First-principles data

PbFe2S4 [I4/m] / r²SCAN / net magnetic moment μ: 0.00 μB/atom
Mg₂ZnO₃ [I4/mmm, #139], at 8 gigapascals / PET-MAD-S 1.6 (machine-learned potential) / mean phonon thermal conductivity κph at a temperature of 300 K: 27.50 W/(m·K) / phonon thermal conductivity κph in the plane normal to c at room temperature: 30.28 W/(m·K) / orientation-averaged phonon thermal conductivity at room temperature for isotopically pure material: 29.00 W/(m·K)